Relaxed structures from a DFT study of Zn on Y's site in Y2O3 (Ia-3)

They can include metastable forms and reference structures, such as a clean host or a free molecule. Learned potentials proposed many of the starting structures, and made any amorphous part.

A periodic cell (O96Y63Zn, charge -3), relaxed in HSE06:
160
Lattice="0 -10.6089 -10.6089 -10.6089 10.6089 0 10.6089 0 -10.6089" pbc="T T T"
O 6.787 -6.685 -20.177
O 9.481 -9.123 -19.798
O 1.372 -1.052 -19.696
Y 7.606 -5.306 -18.572
Y -2.31 -0.003 -18.564
Y -0.002 2.648 -18.251
Y 5.292 -2.639 -18.238
O 9.22 -6.357 -17.412
O 3.919 -4.256 -17.414
O 1.376 1.047 -17.395
O 6.341 -6.799 -17.305
O 1.04 -3.818 -17.29
O -1.026 -1.491 -17.283
O 6.785 -3.924 -16.973
O 3.81 -1.381 -16.952
O -1.488 1.375 -16.937
Y 7.946 -7.61 -15.906
Y 0.016 -5.331 -15.892
Y 5.301 -5.32 -15.913
Y 2.652 -3.005 -15.921
Y -2.64 -2.308 -15.915
Y -0.001 0.006 -15.919
Y 2.646 2.304 -15.917
O 3.803 -6.682 -14.875
O -1.478 -3.918 -14.87
O 9.11 -3.932 -14.891
O 1.499 -1.378 -14.872
O -3.789 1.372 -14.873
O 3.989 -9.58 -14.595
O 4.266 -3.805 -14.545
O -4.234 -1.501 -14.546
O 6.325 -1.494 -14.545
O 1.046 1.489 -14.529
O -1.043 3.805 -14.535
O 6.685 -6.337 -14.443
O 1.388 -4.244 -14.432
O -1.364 -1.046 -14.423
O 3.918 1.039 -14.416
Y 5.254 -7.987 -13.568
Y 0.004 -2.657 -13.614
Y -2.294 -5.312 -13.253
Y 3.023 -5.297 -13.256
Y -2.987 0.003 -13.262
Y 2.301 0.001 -13.263
Y 7.584 -0.002 -13.268
Y -2.304 5.31 -13.272
Y 0.034 -8.014 -12.885
Y -5.306 -2.654 -12.928
Y 5.304 -2.649 -12.914
Y 0.001 2.653 -12.913
Zn -7.358 0.691 -12.711
O 1.412 -6.314 -12.124
O -3.922 -4.27 -12.086
O 6.685 -4.242 -12.108
O -6.645 -1.163 -12.103
O 3.92 -1.032 -12.106
O -1.344 1.034 -12.104
O 1.388 4.249 -12.102
O 4.359 -6.641 -12.017
O -1.041 -3.808 -11.995
O 1.046 -1.488 -11.996
O -4.154 1.515 -12.002
O 6.315 1.491 -11.987
O 4.26 3.803 -11.99
O -1.077 6.75 -12.007
O -3.8 -1.37 -11.666
O 6.785 -1.383 -11.654
O 1.498 1.379 -11.656
O -1.476 3.916 -11.66
O -1.5 -6.681 -11.643
O 3.821 -3.879 -11.649
O 1.127 -9.005 -11.264
Y 2.734 -7.697 -10.711
Y -7.991 -2.282 -10.669
Y -5.366 0.07 -10.66
Y 0.028 -5.337 -10.613
Y 5.31 -5.277 -10.595
Y -2.655 -2.995 -10.62
Y 2.648 -2.298 -10.609
Y 0.004 -0.003 -10.606
Y 5.299 -0.002 -10.609
Y 10.58 -0.043 -10.649
Y -2.635 2.31 -10.603
Y 7.959 2.296 -10.612
Y 2.647 3.001 -10.61
Y 0.008 5.323 -10.631
Y -2.636 7.605 -10.621
O 1.494 -3.914 -9.581
O -1.484 -1.38 -9.583
O 3.8 1.373 -9.585
O -3.79 3.939 -9.554
O 1.496 6.67 -9.556
O -1.539 9.202 -9.514
O -6.777 1.403 -9.445
O 1.026 -6.749 -9.197
O -4.266 -3.813 -9.234
O -6.357 -1.462 -9.229
O 4.263 -1.501 -9.238
O -1.024 1.481 -9.233
O 1.037 3.806 -9.237
O -4.226 6.811 -9.22
O -1.386 -4.257 -9.124
O 1.379 -1.051 -9.122
O 6.658 1.033 -9.118
O -3.918 1.068 -9.127
O -6.659 4.263 -9.129
O 3.917 4.256 -9.124
O -1.367 6.333 -9.128
Y -0.007 -2.657 -8.299
Y 5.293 2.645 -8.314
Y -5.296 2.659 -8.29
Y 0.008 7.958 -8.312
Y 2.303 -5.33 -7.986
Y -7.618 -0.002 -7.963
Y -2.31 0.002 -7.96
Y -2.983 5.306 -7.953
Y 2.295 5.3 -7.96
Y 3.002 -0.007 -7.948
Y 0.007 2.64 -7.596
Y -5.298 7.947 -7.611
O -3.944 -1.037 -6.803
O 1.382 1.035 -6.822
O -1.37 4.267 -6.786
O -6.665 6.324 -6.819
O -3.905 9.53 -6.813
O 1.038 -3.861 -6.722
O -1.093 -1.497 -6.716
O 4.269 1.467 -6.742
O -4.241 3.821 -6.673
O -6.34 1.504 -6.648
O 3.834 -1.405 -6.378
O -1.526 1.394 -6.382
O 1.494 3.928 -6.365
O -9.117 3.911 -6.343
O -3.804 6.677 -6.34
Y 0.001 -5.305 -5.311
Y -2.647 -2.303 -5.312
Y -5.311 0 -5.31
Y 5.315 -0.007 -5.33
Y 2.625 2.259 -5.262
Y -2.638 3.003 -5.293
Y -5.306 5.304 -5.308
Y -7.98 7.603 -5.32
Y 0.023 0.013 -5.244
O 1.289 -1.558 -4.525
O -3.828 1.387 -4.264
O -6.792 3.914 -4.265
O 0.903 1.654 -4.045
O -1.084 3.855 -3.911
O -6.343 6.775 -3.933
O -1.429 -1.037 -3.812
O -3.937 4.264 -3.802
O -9.221 6.297 -3.816
Y 0.045 -2.596 -3.021
Y -5.31 2.652 -3.004
Y -7.605 5.303 -2.661
O -1.457 1.023 -1.505
O -9.724 8.944 -1.241
O -6.806 6.649 -1.045
Y -5.312 5.308 -0.006

A periodic cell (O96Y63Zn, charge -1), relaxed in HSE06:
160
Lattice="0 -10.6089 -10.6089 -10.6089 10.6089 0 10.6089 0 -10.6089" pbc="T T T"
O 6.795 -6.685 -20.178
O 9.563 -9.12 -19.838
O 1.383 -1.046 -19.728
Y 7.607 -5.305 -18.566
Y -2.304 -0.008 -18.57
Y 5.303 -2.653 -18.215
Y 0.006 2.657 -18.222
O 9.228 -6.348 -17.406
O 3.924 -4.264 -17.405
O 1.383 1.044 -17.408
O 6.351 -6.796 -17.301
O 1.046 -3.814 -17.296
O -1.044 -1.495 -17.296
O 6.795 -3.924 -16.962
O 3.814 -1.383 -16.959
O -1.485 1.377 -16.962
Y 7.959 -7.611 -15.914
Y 5.304 -5.309 -15.91
Y 2.657 -3.01 -15.905
Y -2.658 -2.309 -15.92
Y 0.003 -0.003 -15.917
Y 5.303 -0.002 -15.912
Y 2.656 2.304 -15.922
O 3.825 -6.687 -14.864
O -1.489 -3.925 -14.868
O 9.11 -3.926 -14.864
O 1.495 -1.383 -14.869
O -3.808 1.378 -14.871
O 4.276 -3.816 -14.537
O -4.261 -1.492 -14.533
O 6.346 -1.497 -14.525
O 1.048 1.485 -14.536
O -1.043 3.808 -14.536
O 3.926 -9.559 -14.415
O 6.692 -6.354 -14.439
O 1.388 -4.261 -14.422
O -1.377 -1.048 -14.428
O 3.925 1.046 -14.425
Y 5.31 -7.936 -13.589
Y 0.008 -2.657 -13.61
Y -2.3 -5.307 -13.263
Y -2.998 -0.001 -13.264
Y 2.309 -0.006 -13.256
Y 7.597 -0.013 -13.257
Y 3.042 -5.289 -13.214
Y -2.325 5.299 -13.24
Y 0.013 -7.953 -12.902
Y -5.304 -2.653 -12.912
Y 5.302 -2.704 -12.862
Y 0.001 2.65 -12.916
O 1.391 -6.34 -12.095
O -3.924 -4.264 -12.1
O 6.667 -4.313 -12.068
O -6.685 -1.048 -12.099
O 3.926 -1.035 -12.09
O -1.378 1.043 -12.105
O 1.387 4.257 -12.1
O 4.312 -6.763 -11.972
O -1.047 -3.814 -11.991
O 1.044 -1.491 -11.988
O -4.255 1.474 -11.997
O 6.348 1.488 -11.99
O 4.264 3.814 -11.99
O -1.05 6.784 -11.992
O 1.497 -9.22 -11.65
O -1.488 -6.685 -11.652
O 3.793 -3.902 -11.664
O -3.813 -1.387 -11.656
O 1.492 1.38 -11.652
O -1.474 3.917 -11.658
O 6.79 -1.391 -11.645
Zn -5.219 5.219 -10.694
Y 0.002 -10.607 -10.608
Y 2.704 -7.557 -10.607
Y 0.007 -5.302 -10.605
Y -2.651 -3.002 -10.61
Y -7.957 -2.301 -10.607
Y 2.671 -2.326 -10.607
Y -5.3 0.004 -10.609
Y -0.001 0.001 -10.607
Y 5.301 -0.007 -10.607
Y -2.673 2.325 -10.615
Y 7.959 2.3 -10.612
Y 2.653 3.002 -10.609
Y -0.004 5.304 -10.613
Y -2.7 7.567 -10.594
O 1.472 -3.916 -9.556
O -1.496 -1.378 -9.565
O -6.793 1.376 -9.581
O 3.815 1.387 -9.563
O -3.846 3.942 -9.617
O 1.492 6.685 -9.568
O -1.492 9.221 -9.566
O 1.035 -6.785 -9.23
O -4.263 -3.815 -9.23
O -6.345 -1.491 -9.229
O 4.251 -1.472 -9.221
O -1.05 1.499 -9.231
O 1.048 3.814 -9.229
O -4.25 6.816 -9.207
O -1.387 -4.258 -9.12
O 1.371 -1.036 -9.108
O -3.922 1.05 -9.13
O 6.686 1.047 -9.119
O -6.707 4.25 -9.098
O 3.925 4.263 -9.12
O -1.376 6.333 -9.121
Y -0.001 -2.649 -8.301
Y -5.32 2.7 -8.347
Y 5.305 2.651 -8.307
Y -0.009 7.952 -8.314
Y 2.326 -5.303 -7.976
Y -7.599 0.009 -7.962
Y -2.31 0.009 -7.961
Y 2.996 0.001 -7.954
Y -3.052 5.307 -8.009
Y 2.301 5.306 -7.957
Y -0.007 2.659 -7.608
Y -5.306 7.938 -7.631
O -3.927 -1.044 -6.795
O 1.377 1.051 -6.787
O -1.389 4.263 -6.801
O -6.693 6.357 -6.777
O -3.926 9.565 -6.795
O 1.036 -3.803 -6.675
O -1.051 -1.482 -6.681
O -6.348 1.492 -6.692
O 4.26 1.496 -6.682
O -4.269 3.819 -6.695
O 3.803 -1.371 -6.341
O -1.494 1.384 -6.349
O -9.118 3.926 -6.349
O 1.491 3.927 -6.349
O -3.824 6.683 -6.34
Y -0.001 -5.303 -5.304
Y -2.659 -2.303 -5.297
Y -0.003 0.003 -5.301
Y 5.303 0.001 -5.304
Y 2.656 2.31 -5.296
Y -2.657 3.011 -5.317
Y -5.307 5.308 -5.311
Y -0.002 5.306 -5.307
Y -7.96 7.613 -5.304
O 1.482 -1.377 -4.253
O -3.815 1.38 -4.261
O -6.795 3.922 -4.258
O 1.044 1.494 -3.92
O -1.043 3.815 -3.924
O -6.351 6.794 -3.918
O -1.384 -1.044 -3.811
O -3.924 4.261 -3.817
O -9.231 6.349 -3.809
Y -0.009 -2.656 -2.995
Y -5.302 2.65 -3.005
Y -7.607 5.304 -2.654
Y 2.303 0.007 -2.646
O -1.381 1.043 -1.49
O -9.565 9.118 -1.378
O -6.794 6.684 -1.041
Y -5.304 5.304 -0.001

A periodic cell (O96Y63Zn, charge +1, net moment 2 μB), relaxed in HSE06:
160
Lattice="0 -10.6089 -10.6089 -10.6089 10.6089 0 10.6089 0 -10.6089" pbc="T T T"
O 6.793 -6.665 -20.173
O 9.578 -9.114 -19.833
O 1.478 -1.05 -19.727
Y 7.612 -5.308 -18.559
Y -2.294 0.002 -18.565
Y 0.023 2.648 -18.219
Y 5.333 -2.669 -18.135
O 9.229 -6.353 -17.414
O 3.923 -4.24 -17.383
O 1.478 1.053 -17.403
O 6.35 -6.79 -17.289
O 1.046 -3.815 -17.296
O -1.031 -1.491 -17.297
O 3.765 -1.253 -17.145
O -1.451 1.377 -16.959
O 6.8 -3.924 -16.942
Y 7.966 -7.613 -15.914
Y 5.301 -5.309 -15.897
Y 2.635 -2.969 -15.942
Y -2.649 -2.309 -15.916
Y 5.298 -0.053 -15.879
Y 0.024 -0.021 -15.927
Y 2.577 2.332 -15.848
O 3.812 -6.679 -14.862
O -1.489 -3.925 -14.866
O 9.115 -3.92 -14.866
O 1.507 -1.376 -14.864
O -3.808 1.379 -14.869
O 4.25 -3.783 -14.548
O -4.254 -1.492 -14.531
O 6.333 -1.491 -14.533
O 1.018 1.486 -14.524
O -1.044 3.819 -14.534
O 3.925 -9.565 -14.428
O 6.684 -6.35 -14.422
O 1.387 -4.251 -14.44
O -1.37 -1.043 -14.433
O 3.905 1.036 -14.433
Y 5.299 -7.953 -13.616
Y 0.001 -2.656 -13.607
Y -2.314 -5.303 -13.26
Y 2.989 -5.303 -13.26
Y -2.995 -0.003 -13.272
Y -2.306 5.306 -13.26
Y 2.299 -0.005 -13.242
Y 7.614 0.006 -13.249
Y 0.001 -7.95 -12.913
Y 5.299 -2.653 -12.904
Y -5.312 -2.645 -12.913
Y -0.01 2.656 -12.905
O 1.387 -6.355 -12.08
O 6.684 -4.256 -12.099
O -3.932 -4.248 -12.093
O -6.704 -1.033 -12.088
O 3.925 -1.04 -12.092
O -1.387 1.042 -12.096
O 1.376 4.26 -12.096
O 4.25 -6.823 -11.973
O -1.051 -3.809 -11.989
O 1.044 -1.492 -11.985
O -4.276 1.494 -11.988
O 6.355 1.495 -11.989
O 4.259 3.82 -11.985
O -1.044 6.793 -11.986
O 1.507 -9.229 -11.656
O -1.489 -6.68 -11.655
O 3.812 -3.927 -11.659
O 6.801 -1.376 -11.652
O -1.494 3.923 -11.655
O -3.84 -1.36 -11.642
O 1.485 1.384 -11.65
Y -8.032 -2.329 -10.672
Y 2.635 -7.637 -10.579
Y -0.005 -5.299 -10.608
Y 5.3 -5.297 -10.624
Y -2.659 -2.986 -10.609
Y 2.652 -2.304 -10.602
Y -10.586 0.024 -10.593
Y 0.002 -0.002 -10.603
Y 5.308 0.004 -10.602
Y -5.311 0.056 -10.642
Y -2.633 2.299 -10.618
Y 7.96 2.312 -10.605
Y 2.65 3.002 -10.605
Y -0.01 5.298 -10.604
Y 5.292 5.312 -10.607
Y -2.643 7.616 -10.606
O 1.488 -3.925 -9.562
O -1.492 -1.376 -9.563
O 3.819 1.384 -9.564
O -3.809 3.927 -9.579
O 1.477 6.68 -9.576
O -1.451 9.235 -9.562
O -6.192 -1.725 -9.367
O -6.844 1.255 -9.375
O 1.046 -6.791 -9.225
O -4.295 -3.769 -9.217
O 4.264 -1.489 -9.227
O -3.919 1.041 -9.15
O -1.045 1.491 -9.226
O 1.043 3.818 -9.223
O -4.259 6.793 -9.232
O -1.397 -4.252 -9.122
O 1.382 -1.045 -9.117
O 6.695 1.053 -9.115
O -6.686 4.243 -9.137
O 3.923 4.268 -9.113
O -1.38 6.357 -9.106
Y -5.276 2.672 -8.386
Y -0.002 -2.651 -8.306
Y 5.306 2.657 -8.303
Y 0.023 7.964 -8.301
Y 2.304 -5.301 -7.956
Zn -7.89 0.003 -7.957
Y -2.305 0.002 -7.956
Y 3.003 0.002 -7.956
Y -2.997 5.311 -7.961
Y 2.304 5.305 -7.955
Y -0.002 2.654 -7.605
Y -5.303 7.955 -7.609
O -3.919 -1.038 -6.761
O 1.382 1.048 -6.794
O -1.397 4.255 -6.79
O -6.686 6.344 -6.799
O -3.914 9.559 -6.796
O 1.043 -3.815 -6.689
O -1.045 -1.488 -6.686
O 4.264 1.492 -6.685
O -4.295 3.772 -6.694
O -6.192 1.728 -6.545
O 3.819 -1.381 -6.348
O -1.492 1.379 -6.348
O -9.131 3.932 -6.335
O 1.488 3.928 -6.35
O -3.816 6.668 -6.347
Y -0.01 -5.294 -5.308
Y -2.633 -2.296 -5.293
Y 0.002 0.005 -5.309
Y 5.308 -0.001 -5.31
Y 2.652 2.307 -5.31
Y -2.659 2.989 -5.302
Y -5.317 5.301 -5.305
Y -0.005 5.303 -5.304
Y -7.959 7.61 -5.307
O 1.485 -1.38 -4.262
O -3.84 1.363 -4.269
O -6.808 3.92 -4.249
O 1.044 1.495 -3.926
O -1.051 3.812 -3.922
O -6.35 6.792 -3.926
O -1.387 -1.039 -3.816
O -3.932 4.251 -3.819
O -9.233 6.352 -3.815
Y -0.01 -2.653 -3.007
Y -5.311 2.648 -2.998
Y 2.299 0.008 -2.67
Y -7.616 5.306 -2.651
O -1.37 1.047 -1.478
O -9.591 9.126 -1.388
O -6.808 6.692 -1.053

A periodic cell (O96Y63Zn, charge +2, net moment 3 μB), relaxed in HSE06:
160
Lattice="0 -10.6089 -10.6089 -10.6089 10.6089 0 10.6089 0 -10.6089" pbc="T T T"
O 6.819 -6.701 -20.168
O 9.623 -9.231 -19.863
O 1.355 -0.986 -19.84
Y 7.612 -5.302 -18.562
Y -2.341 0.045 -18.465
Y 5.31 -2.664 -18.217
Y 0.021 2.657 -18.196
O 9.23 -6.366 -17.415
O 3.924 -4.26 -17.402
O 1.384 1.028 -17.416
O 6.349 -6.792 -17.294
O 1.05 -3.79 -17.31
O -1.049 -1.479 -17.324
O 6.791 -3.928 -16.966
O 3.803 -1.379 -16.975
O -1.479 1.395 -16.947
Y 7.945 -7.608 -15.909
Y 5.3 -5.309 -15.918
Y 2.656 -2.997 -15.911
Y -2.656 -2.309 -15.906
Y 0.015 -0.004 -15.896
Y 2.662 2.301 -15.904
Y 0 5.279 -15.929
O 3.817 -6.685 -14.869
O 9.096 -3.951 -14.9
O -1.495 -3.919 -14.87
O 1.494 -1.38 -14.865
O -3.824 1.375 -14.873
O 6.319 -1.513 -14.561
O 4.252 -3.818 -14.538
O -4.26 -1.495 -14.529
O 1.052 1.491 -14.535
O -1.05 3.804 -14.532
O 3.908 -9.559 -14.399
O 6.681 -6.357 -14.428
O 1.375 -4.264 -14.434
O -1.377 -1.045 -14.433
O 3.935 1.042 -14.425
Y 5.307 -7.953 -13.606
Y 0.004 -2.653 -13.604
Y -2.309 -5.297 -13.265
Y 3.001 -5.299 -13.273
Y 7.534 -0.075 -13.338
Y -2.995 0.003 -13.263
Y 2.311 0.003 -13.253
Y -2.314 5.266 -13.277
Y 0.045 -7.856 -12.95
Y -5.297 -2.656 -12.918
Y 5.266 -2.668 -12.923
Y 0.006 2.651 -12.908
O 1.395 -6.338 -12.089
O -3.919 -4.26 -12.104
O 6.658 -4.29 -12.122
O -6.714 -1.049 -12.088
O 3.939 -1.032 -12.09
O -1.378 1.052 -12.099
O 1.383 4.275 -12.086
O 4.243 -6.806 -11.988
O -1.045 -3.824 -11.986
O 1.052 -1.489 -11.987
O -4.256 1.494 -11.989
O 6.462 1.491 -11.994
O 4.271 3.793 -11.991
O -1.06 6.794 -12.013
O -1.479 -6.714 -11.658
O 3.804 -3.923 -11.66
O -3.823 -1.377 -11.654
O 6.795 -1.403 -11.67
O 1.492 1.385 -11.652
O 1.378 -9.254 -11.595
O -1.48 3.939 -11.641
Y -2.729 7.534 -10.685
Y 2.657 -7.587 -10.588
Y -0.003 -5.286 -10.594
Y 5.279 -5.319 -10.609
Y -2.653 -2.995 -10.606
Y -7.856 -2.341 -10.564
Y 2.651 -2.298 -10.603
Y -5.286 0.015 -10.613
Y 0.001 0.001 -10.608
Y 5.314 -0.008 -10.593
Y -2.644 2.31 -10.606
Y 2.656 2.998 -10.607
Y 0.017 5.314 -10.617
Y 7.969 2.31 -10.545
Zn -10.166 0.442 -10.167
O 1.492 -3.926 -9.558
O -1.489 -1.378 -9.558
O -6.807 1.384 -9.581
O 3.834 1.378 -9.568
O -3.815 3.935 -9.568
O 1.51 6.706 -9.548
O -1.654 9.156 -9.466
O 1.028 -6.807 -9.225
O -4.264 -3.825 -9.234
O -6.338 -1.48 -9.214
O 4.275 -1.477 -9.226
O -1.043 1.492 -9.224
O 1.041 3.833 -9.231
O -4.286 6.782 -9.243
O -1.379 -4.256 -9.115
O 1.386 -1.043 -9.117
O -3.925 1.052 -9.118
O 6.706 1.062 -9.1
O -6.701 4.255 -9.121
O 3.933 4.258 -9.12
O -1.385 6.462 -9.118
Y 0.003 -2.644 -8.299
Y -5.295 2.661 -8.308
Y 5.296 2.656 -8.291
Y 0.064 7.969 -8.299
Y -7.586 0.021 -7.952
Y -2.298 0.006 -7.958
Y 2.998 0.002 -7.953
Y -3.006 5.319 -7.956
Y 2.319 5.295 -7.953
Y 2.301 -5.295 -7.948
Y 0.002 2.656 -7.611
Y -5.314 7.956 -7.605
O -3.923 -1.05 -6.805
O 1.378 1.041 -6.776
O -1.382 4.27 -6.816
O -6.693 6.351 -6.786
O -3.94 9.573 -6.773
O 1.042 -3.816 -6.674
O -1.032 -1.481 -6.67
O -6.354 1.488 -6.701
O 4.258 1.49 -6.676
O -4.258 3.823 -6.693
O -9.121 3.908 -6.354
O 1.49 3.933 -6.351
O -3.821 6.691 -6.356
O 3.793 -1.382 -6.339
O -1.477 1.383 -6.335
Y -2.667 -2.314 -5.343
Y -5.319 0 -5.33
Y -0.008 0.017 -5.295
Y 2.656 2.318 -5.314
Y -2.653 3.005 -5.315
Y -5.304 5.305 -5.304
Y -0.008 5.324 -5.323
Y -7.956 7.602 -5.29
Y -5.322 10.6 -5.285
O -3.826 1.366 -4.286
O -6.785 3.916 -4.258
O 1.491 -1.385 -4.148
O 1.062 1.509 -3.903
O -1.035 3.837 -3.94
O -6.356 6.788 -3.918
O -1.403 -1.06 -3.815
O -3.918 4.253 -3.822
O -9.243 6.323 -3.827
Y -0.075 -2.729 -3.075
Y -5.29 2.653 -3.007
Y -7.604 5.295 -2.653
Y 2.31 0.064 -2.64
O -1.453 1.144 -1.655
O -9.465 8.955 -1.453
O -6.772 6.669 -1.036
Y -5.285 5.287 -0.009

A periodic cell (O96Y63Zn, charge +1, net moment 2 μB), relaxed in HSE06:
160
Lattice="0 -10.6089 -10.6089 -10.6089 10.6089 0 10.6089 0 -10.6089" pbc="T T T"
Zn 0.156 0.2 -20.786
O 6.808 -6.691 -20.161
O 9.596 -9.109 -19.848
O 1.402 -1.007 -19.816
Y 7.61 -5.303 -18.558
Y -2.285 -0.017 -18.586
Y 5.309 -2.662 -18.21
Y 0.01 2.653 -18.209
O 9.228 -6.359 -17.411
O 3.924 -4.263 -17.402
O 1.386 1.037 -17.414
O 6.349 -6.793 -17.291
O 1.044 -3.8 -17.309
O -1.035 -1.49 -17.309
O 6.791 -3.928 -16.961
O 3.804 -1.38 -16.974
O -1.484 1.377 -16.971
Y 7.953 -7.622 -15.918
Y 5.3 -5.311 -15.911
Y 2.646 -3.001 -15.918
Y -2.648 -2.297 -15.922
Y 0.003 -0.003 -15.917
Y 2.657 2.303 -15.911
Y 0.001 5.276 -15.928
O 3.815 -6.688 -14.863
O -1.494 -3.916 -14.87
O 9.096 -3.949 -14.897
O 1.491 -1.382 -14.867
O -3.824 1.376 -14.867
O 6.323 -1.512 -14.559
O 4.252 -3.824 -14.532
O -4.261 -1.491 -14.535
O 1.051 1.492 -14.538
O -1.051 3.803 -14.536
O 3.905 -9.564 -14.392
O 6.68 -6.357 -14.421
O 1.375 -4.268 -14.424
O -1.379 -1.04 -14.43
O 3.933 1.043 -14.426
Y 5.305 -7.955 -13.599
Y 0.002 -2.649 -13.61
Y -2.306 -5.293 -13.268
Y 3.003 -5.305 -13.262
Y 7.537 -0.075 -13.328
Y -2.995 0.002 -13.265
Y 2.306 0.001 -13.262
Y -2.322 5.283 -13.257
Y 0.025 -7.879 -12.927
Y -5.301 -2.652 -12.919
Y 5.285 -2.672 -12.908
Y 0.005 2.651 -12.915
O 1.394 -6.365 -12.085
O -3.92 -4.257 -12.104
O 6.683 -4.263 -12.101
O -6.713 -1.046 -12.083
O 3.928 -1.034 -12.093
O -1.378 1.048 -12.097
O 1.389 4.262 -12.099
O 4.239 -6.812 -11.978
O -1.043 -3.816 -11.986
O 1.046 -1.488 -11.988
O -4.252 1.493 -11.986
O 6.453 1.498 -12.005
O 4.274 3.796 -11.992
O -1.044 6.802 -12.01
O -1.486 -6.692 -11.656
O 3.809 -3.924 -11.652
O -3.82 -1.379 -11.657
O 6.771 -1.386 -11.675
O 1.492 1.382 -11.653
O -1.483 3.93 -11.651
O 1.27 -9.328 -11.557
Y 2.629 -7.618 -10.576
Y -0.002 -5.288 -10.595
Y 5.306 -5.301 -10.61
Y -2.653 -2.997 -10.607
Y 2.652 -2.294 -10.607
Y -5.283 0.012 -10.61
Y 0.002 0.003 -10.61
Y 5.312 -0.001 -10.603
Y -2.642 2.31 -10.607
Y 2.655 3 -10.608
Y 0.01 5.31 -10.615
Y -2.628 7.649 -10.617
Y -7.859 -2.339 -10.544
Y 7.967 2.326 -10.54
O 1.489 -3.916 -9.561
O -1.49 -1.378 -9.557
O -6.797 1.381 -9.587
O 3.825 1.382 -9.565
O -3.817 3.931 -9.569
O 1.509 6.695 -9.562
O -1.448 9.269 -9.591
O 1.042 -6.781 -9.22
O -4.262 -3.822 -9.231
O -6.315 -1.48 -9.212
O 4.27 -1.475 -9.228
O -1.042 1.491 -9.222
O 1.045 3.821 -9.23
O -4.253 6.81 -9.236
O -1.379 -4.257 -9.114
O 1.384 -1.039 -9.116
O -3.92 1.051 -9.116
O 6.693 1.056 -9.116
O -6.702 4.251 -9.127
O 3.931 4.261 -9.12
O -1.371 6.371 -9.135
Y 0.002 7.99 -8.355
Y 0.005 -2.644 -8.3
Y -5.298 2.664 -8.312
Y 5.298 2.653 -8.292
Y 2.305 -5.294 -7.953
Y -7.602 0.016 -7.966
Y -2.297 0.006 -7.956
Y 3.001 0.002 -7.953
Y -2.993 5.319 -7.97
Y 2.304 5.306 -7.953
Y 0.005 2.656 -7.607
Y -5.3 7.961 -7.61
O -3.92 -1.049 -6.802
O 1.379 1.037 -6.771
O -1.382 4.259 -6.805
O -6.686 6.356 -6.789
O -3.925 9.571 -6.799
O 1.044 -3.809 -6.676
O -1.031 -1.482 -6.67
O -6.352 1.492 -6.701
O 4.257 1.492 -6.674
O -4.259 3.821 -6.694
O -9.112 3.92 -6.35
O -3.812 6.689 -6.355
O 3.8 -1.378 -6.339
O -1.476 1.379 -6.333
O 1.489 3.926 -6.347
Y -2.667 -2.312 -5.337
Y -5.323 0.001 -5.331
Y -0.006 0.014 -5.291
Y 2.655 2.312 -5.303
Y -2.652 3.006 -5.314
Y -5.299 5.307 -5.311
Y -0.007 5.327 -5.325
Y -7.951 7.606 -5.293
Y -5.306 10.605 -5.299
O -3.826 1.365 -4.287
O -6.783 3.919 -4.26
O 1.493 -1.382 -4.152
O 1.056 1.508 -3.895
O -1.04 3.831 -3.932
O -6.353 6.79 -3.921
O -1.401 -1.06 -3.815
O -3.918 4.257 -3.823
O -9.238 6.325 -3.83
Y -0.071 -2.731 -3.075
Y -5.29 2.654 -3.012
Y -7.603 5.295 -2.654
Y 2.288 0.061 -2.616
O -1.464 1.132 -1.618
O -9.446 8.929 -1.458
O -6.769 6.671 -1.039
Y -5.29 5.291 -0.005
